A 2D form of monoclinic HfZrSe4 (P21/m) (2-layer slab) was studied in LDA (remark: doubtful: the gap is so narrow that the bands may be inverted), where its hole mass (harmonic mean over directions) equals 0.161 m_e. Within HSEsol, tetragonal MgGa2GeN4 (I-4) is found to have a calculated widest gap near the Fermi level of 3.220 eV and a calculated gap between filled and empty levels of 3.220 eV.